Simulation summary

crystal  symmetry  system  theory  result
Ru4Al13  C2/m  (001) surface, ending in 2 Al over 4 Al  r²SCAN  E_vac − EF 4.2 eV
shcherbinaite (V2O5)  -  -  r²SCAN+rVV10  distance between the nearest vanadium and oxygen atoms 1.58 Å